Calculated properties

| Formula | Symmetry | System | Functional | Remark | Result |
|---|---|---|---|---|---|
| Al/Ta co-substituted Pca2₁ Hf0.5Zr0.5O2 (Al on 6.25% of cation sites, Ta on 6.25% of cation sites) | - | (001) film at 0% biaxial strain, one quasi-random Hf14Zr14Al2Ta2O64 cell, single domain, axis 1 the long one and 3 along the polarization as counted from fluorite | r²SCAN | not checked against measurements | piezoelectric coefficient e33 -1.61 C/m²; piezoelectric coefficient e31 -2.79 C/m²; piezoelectric coefficient e32 -1.88 C/m²; piezoelectric coefficient e15 -0.50 C/m²; piezoelectric coefficient e24 0.72 C/m² |
| fluorine-assisted abstraction H2O* + F* → HF* + OH* on Ru(0001) precovered with 11.8 F per nm² | - | 1.02 nm² cell | optB88-vdW//rev-vdW-DF2 | the same calculation in rev-vdW-DF2 missed its lab check on clean surfaces' barriers; it binds differently on the clean surface | transition-state energy relative to that on the clean surface, both referenced to the gas phase 0.81 eV |
| amorphous gallium zinc oxide with an atomic Ga:Zn ratio of 2:1 | - | Zn atom (bonded to 4 O; 3.61 Å from the defect) at an O vacancy (charge 0; the missing O was bonded to 2 Ga and 1 Zn; nearest metals Ga at 1.7 Å, Zn at 1.7 Å, Ga at 2.4 Å, Ga at 3.2 Å and Ga at 3.5 Å) | LAK on r2SCAN geometries | such values missed their lab check; a learned potential made the glass | ⁶⁷Zn NMR quadrupolar coupling parameter C_Q -17.3 MHz |
| C | Fd-3m | Ge on C's site next to interstitial C, charge -1, spin 1/2, about Cs symmetry, nucleus: C with 4 C at 1.50 to 1.56 Å, 2.17 Å from the atom with the most spin, mean of 2 alike | DD-PBE0 on HSE06 geometries | - | isotropic ¹³C hyperfine coupling constant 42.9 MHz; axial component b of the carbon-13 hyperfine tensor (A∥ = a + 2b) 3.68 MHz; Voronoi atomic spin population ρ 0.033 electrons |
| N_O near the a-HfO2/a-InGa3Zn2O8 interface | - | 2.3 Å into the amorphous InGa3Zn2O8 from interface 1, at a site bonded to 2 Ga + 1 In, Fermi level at the VBM of amorphous InGa3Zn2O8, against N2 molecules and O2 molecules | r²SCAN | one site in one model; includes a wider rearrangement of the stack; not converged with the cell's size; not checked against measurements | E^f (q = +3) 0.51 eV; E^f (q = +2) 1.93 eV; E^f (q = +1) 3.07 eV; E^f (q = -1) 5.85 eV |
| In-Ga-Zn oxide (amorphous, 5:1:6 metal atomic ratio) | - | O atom (bonded to 2 In and 2 Zn; 3.45 Å from the defect) at an O vacancy (charge +2; the missing O was bonded to 2 In and 2 Zn; nearest metals In at 2.2 Å, Zn at 2.5 Å, Zn at 2.5 Å, Zn at 2.9 Å and Zn at 3.2 Å) | r²SCAN | such values missed their lab check; a learned potential made the glass; includes a lasting rearrangement of the glass | NQCC C_Q for ¹⁷O 1.86 MHz; asymmetry parameter η of the electric field gradient tensor 0.36 |
| N-substituted o-ZrO2 (Pca2₁, polar) with N on 3.12% of anion sites and compensating vacancies on 1.56% of O sites | - | clamped to the polar phase's (111) plane at +2% biaxial strain, in its own lowest orientation, Zr32O61N2 cell | r2SCAN+rVV10 | - | average volume per cation 34.75 Å3; half the trace of the in-plane stress tensor (tensile positive) 6.2 GPa |
| wurtzite AlN with Ga on 4.17% of the cation sites and Gd on 4.17% of the cation sites | - | stress-free, one quasi-random Al44Ga2Gd2N48 cell | LDA | - | piezoelectrically stiffened longitudinal sound velocity along the c axis 9.97 km s⁻¹ |
| zinc-blende AlAs | F-43m | Be on Al's site next to interstitial H, charge 0, C3v symmetry, atom: the defect's H, with 1 As and 1 Be as neighbours | r²SCAN | - | on-site IFC along the stiffest principal axis (rest of the lattice fixed) 16.4 eV/Å²; self-force constant along the middle principal axis with the rest of the lattice frozen 0.54 eV/Å²; on-site force constant along the softest direction (all other atoms fixed) 0.53 eV/Å²; harmonic zero-point energy difference (H minus D) 51 meV |
| H2S oxidative addition at Rh(Me-amd)(CO) forming RhH(Me-amd)(SH)(CO) in the gas phase | - | Me-amd: N,N'-dimethylacetamidinate | PW6B95-D3(BJ)//ωB97X-D3(BJ) | the same calculation in ωB97M-V missed its lab check on activation energies | enthalpy of the singlet transition state for step 2 of 2 relative to the separated reactants at 298 K -100.5 kJ/mol |
| zinc-blende Si0.5Ge0.5 | - | C–vacancy defect pair (C(Si)–V(Ge)), an ordered alloy, net spin 1 μB at charge -1 and 0 μB at charge -2 | DD-r2SCAN | the same atoms are lower as another defect; from an extrapolated curve; such barriers missed their lab check, and real ones can be far lower | classical hole-capture energy barrier from the crossing of the configuration-coordinate curves, initial charge -2 0.72 eV |
| cubic CaF2 (calcium fluoride) | Fm-3m | substitutional O impurity at the F site, net spin 1 μB at charge 0 and 0 μB at charge -1 | r²SCAN | the carrier changes its orbital on the way; such barriers missed their lab check, and real ones can be far lower | classical barrier for electron capture at charge state 0 (configuration-coordinate diagram) 1.12 eV; nonradiative electron capture barrier in the Marcus approximation, charge state 0 before capture 1.22 eV; ΔE_b for h⁺ capture (Marcus), initial charge state -1 0.18 eV |
| Si4O5N2 glass | - | reaction Si-O + HCl → Si-Cl + H-O of one molecule with one Si-O bond, at the bond with the lowest transition state found | PBE0-D3(BJ) on r2SCAN+rVV10 geometries | barely checked against measurements; a learned potential made the glass; probably about 0.2 eV too low, to judge by coupled cluster on molecules | activation energy relative to the molecule's lowest-energy state next to the bond 0.55 eV |
| In-Ga-Zn oxide (amorphous, 1:2:1 metal atomic ratio) | - | O atom (bonded to 1 In and 2 Ga; 2.94 Å from the defect) at interstitial H (charge +1; as a hydroxyl; nearest metals Ga at 2.3 Å, Ga at 2.6 Å, In at 2.7 Å, Ga at 2.8 Å and In at 3.0 Å) | r²SCAN | not checked against measurements; a learned potential made the glass; without the cell's charged background, about 0.2 eV higher per unit of positive charge; with the core hole its sign may differ | O 1s XPS binding energy shift (initial-state approximation) referenced to the mean of all O sites in the defect-free film 0.19 eV; ΔE_B(O 1s, initial state) with respect to the same site in the defect-free cell 0.27 eV |
| amorphous indium zinc oxide with an atomic In:Zn ratio of 1:2 | - | O atom (bonded to 1 In and 3 Zn at 1.96 to 2.06 Å), defect-free, quenched sample 4 | HSE06 on r2SCAN geometries | such values missed their lab check; a learned potential made the glass; the sign means little, as η is near 1 | NQCC C_Q for ¹⁷O -2.39 MHz |
| W monomer on Mo(110) with a quarter of the first-layer atoms replaced by Pd | - | - | GGA-PBEsol | the same calculation in r2SCAN+rVV10 missed its lab check on metal adatoms; the added element's arrangement is assumed | E_ad, free-atom reference (negative for exothermic adsorption) -7.301 eV |
| polar orthorhombic ZrO2 (space group 29) with cation-site Mg at 6.25% and compensating O vacancies on 3.12% of the O sublattice | - | (111) film at 0% biaxial strain, one quasi-random Zr30Mg2O62 cell, uniform polarization reversal with the polar and spacer layers swapping roles | r2SCAN+rVV10 | this method missed its lab check; real films switch at far lower fields | intrinsic coercive field from max. dE/dP along the path, forward switching 6.4 MV/cm; intrinsic coercive field from the maximum slope of the switching path, backward 2.3 MV/cm |
| amorphous indium gallium oxide with an atomic In:Ga ratio of 1:1 | - | O atom (bonded to 2 In and 1 Ga; 3.41 Å from the defect) at an O vacancy holding one H (charge +1; as H on metal; the missing O was bonded to 3 In and 1 Ga; nearest metals In at 2.0 Å, In at 2.1 Å, Ga at 2.4 Å, In at 2.6 Å and In at 3.8 Å) | LAK on r2SCAN geometries | such values missed their lab check; a learned potential made the glass | NQCC C_Q for ¹⁷O 4.59 MHz |
| wurtzite ZnS doped with 33.3% Mg on the cation sites | - | stress-free, one quasi-random Zn32Mg16S48 cell | r2SCAN+rVV10 | - | average volume per cation 40.77 Å3; axial ratio 1.631; ⟨u⟩ 0.3758 |
| As-doped InGaZnO4 (R3m, 11.1% of Zn sites substituted, 1.4×10²¹ cm⁻³) | - | crystal with Ga and Zn in separate layers, periodic array of neutral dopants, at the undoped r2SCAN lattice, site symmetry 1, no spin-orbit coupling | HSE06 on r2SCAN geometries | not checked against measurements; another form is close in energy, and other methods may prefer it | doping-induced conduction band edge shift (aligned at the host cores) 0.081 eV; Bloch spectral weight of the CB edge 82 %; fraction of the conduction band edge state on arsenic 4.9 % |
| reaction Si2H6* → 2 SiH3* on Ni/Si-terminated NiSi(010) (axes b < a < c) | - | - | harmonic transition-state theory on RPBE//rev-vdW-DF2 | an adsorbate has partly split | lg(k_fwd/s⁻¹) at 200 °C 9.3; lg(k_fwd/s⁻¹) at 300 °C 10.0; lg(k_fwd/s⁻¹) at 400 °C 10.4 |
| the reaction SiH3Cl* → SiH2Cl* + H* on Si-terminated MnP-type RhSi(011) (axes b < a < c) precovered with 15.2 F per nm² | - | 1.58 nm² cell | harmonic transition-state theory on RPBE//rev-vdW-DF2 | the surface itself rearranges; the layer rearranges into a lower form than its reference; an adsorbed state may be short-lived; the layer has a lower arrangement that the search missed; counts from the reactant's rearranged layer; the top may be too high, as its layer is in a higher form than the reactant's; may include a further rebuilding of the surface; the layer is metastable; a lower path, on which other bonds change too, may exist; only an estimate, as no saddle converged; may be too fast, as any rise to the separated fragments isn't counted; a reactant or product has no intact minimum; the reactant is unbound in this method, so this means little | lg(k_fwd/s⁻¹) at 200 °C -23.6; lg(k_fwd/s⁻¹) at 300 °C -17.7; lg(k_fwd/s⁻¹) at 400 °C -13.6 |
| sphalerite-type Zn0.67Mg0.33O with Ca occupying 4.17% of the cation sublattice | - | stress-free, one quasi-random Zn30Mg16Ca2O48 cell | LDA | not checked against measurements | ΔE vs. wurtzite (B4) 26.0 meV per formula unit |
| the aqueous oxidation of the Si-Ge bond of Si(OH)2-Ge on an edge of a ten-atom cage cut from silicon and capped with H, as on a (100) face, with Si elsewhere (a cluster model of SiGe) by H2O2 | - | 3 further explicit waters, etchant at 1 mol/L, multistep oxidation | B3LYP-D4/C-PCM | this method missed its lab check; ωB97M-V's barriers for Ge and SiGe are far above those from measured etch rates | Gibbs free energy increase at 25 °C between the two points that define the ωB97M-V barrier 73.3 kJ/mol |
| cleavage of HN(CH3)2* into N(CH3)2* + H* on a D0₂₃ ZrAl3(110) slab terminated by Al | - | - | r2SCAN+rVV10//rev-vdW-DF2 | not checked against measurements | ΔE_rxn (species adsorbed separately) -0.67 eV |
| gas-phase dissociative ionization e⁻ + LaH(iPr)2 → LaH(iPr)⁺ + iPr + 2 e⁻ | - | - | CCSD(T)//ωB97X-D3(BJ) | not checked against measurements | thermodynamic threshold energy at 0 K 7.50 eV |
| reaction Rh(acac)(cod)* + O* → Rh(cod)* + CH3C(O)2CHC(CH3)O* on Rh(111) precovered with 7.6 O per nm² | - | 1.57 nm² cell, acac: acetylacetonate, cod: 1,5-cyclooctadiene | optB88-vdW//rev-vdW-DF2 | the same calculation in rev-vdW-DF2 missed its lab check on clean surfaces' barriers; the layer rearranges into a higher form than its reference, and a lower one may exist; the layer has a lower arrangement that the search missed; the barrier may be too high, as the path starts above the reactants' lowest state; the search may have missed a lower arrangement of the layer; the barrier may be too low, as DFT didn't follow the whole path; DFT didn't follow the whole path | E_TS − E_IS, with the reactants adsorbed separately as the initial state 1.78 eV |
| α-cristobalite SiO2(101) with 4.9 single silanols per nm² | - | Cl atom (in ClCrO2; bonded to Cr) of the adsorbed product of the step O-H* + CrO2Cl2 → O-CrO2Cl* + HCl, coverage 0.61 per nm² | PBEsol ΔSCF on r2SCAN+rVV10 geometries | not checked against measurements; the product may have lower forms; less sure, as electrons probably drifted into a level that the hole pulls down | Cl 2p3/2 XPS chemical shift referenced to the Cl atom bonded to Cr in the free CrO2Cl2 molecule -0.69 eV |
| elementary step Si2H6* → 2 SiH3* on a NbSi2(10-12) slab with Si termination and 7.8 CH3O/nm² precoverage | - | 1.53 nm² cell | r2SCAN+rVV10//rev-vdW-DF2 | the same calculation in rev-vdW-DF2 missed its lab check on clean surfaces' barriers; the surface itself rearranges; an adsorbed state may be short-lived; it may split as it lands; the barrier may be too low, as DFT didn't follow the whole path | activation energy from the adsorbed reactant 3.01 eV |
| V_O–H complex near the a-Al2O3/a-SiO2 interface | - | 2.6 Å into the amorphous Al2O3 from interface 1 | HISS | one site in one model; a metastable level in HSE06; the glass itself may hold the carrier; includes a wider rearrangement of the stack; the same calculation in HSE06 missed its lab check | (+1/0) charge transition level above the a-Al2O3 VBM 5.86 eV |
| splitting of the silicon model compound SiH(SiH3)2-SiH3 at the Si-Si bond by the OH⁻ anion in water | - | no further explicit waters, etchant at 1 mol/L, associative path | ωB97M-V/C-PCM//B3LYP-D4 | this method missed its lab check; with so few waters the separated reactants lie too high, so the etchant seems too reactive | Gibbs free energy of association of the separated reactants into the reactant complex at 25 °C 21.2 kJ/mol; free energy of the Si–O bond-forming transition state TS1 relative to the isolated reactants at 25 °C 20.6 kJ/mol; G(first intermediate, adduct) − G(separated reactants) at 25 °C -53.4 kJ/mol; G(TS2) − G(separated reactants) for the Si–Si bond-breaking step at 25 °C -28.5 kJ/mol; Gibbs free energy of the second intermediate (bond cleaved, new group on the central atom) relative to the separated reactants at 25 °C -45.6 kJ/mol; Gibbs free energy of TS3 (H transfer) relative to the separated reactants at 25 °C -33.6 kJ/mol |
| β-silicon nitride | P6_3/m | C–vacancy defect pair (C(Si)–V(N)), on the N site with 3 Si neighbours at a mean 1.74 Å, net spin 1 μB at charge -2 and 0 μB at charge -3, in a metastable form at charge -2 | DD-r2SCAN | it has rearranged away from the named sites; the same atoms are lower as another defect | triple acceptor level (2-/3-) above E_v 4.42 eV; triple acceptor level (2-/3-) below E_c 2.53 eV |